Simulation summary

compound  space group  system  theory  result
MnCaCsO3  Cmce  -  PBE+U  lattice parameter a 6.025 Å; unit cell dimension b 11.36 Å; lattice parameter c 12.16 Å
In7Ir2Fe  Fmm2  -  GGA-PBE  lattice parameter a 9.638 Å; unit cell dimension b 13.40 Å; lattice parameter c 13.37 Å
AlInPAs  Pmm2  -1.2% (001) biaxial strain  GGA-PBE  lattice parameter a 4.060 Å; unit cell dimension b 4.088 Å; lattice parameter c 5.920 Å; mass density 4.187 g/cc; mean nearest-neighbour (NN) spacing 2.466 Å; minimum first-shell distance around P 2.411 Å
Co9Ni3Zn2P7  P-6  -  GGA-PBE  lattice parameter a 9.125 Å; lattice parameter c 3.345 Å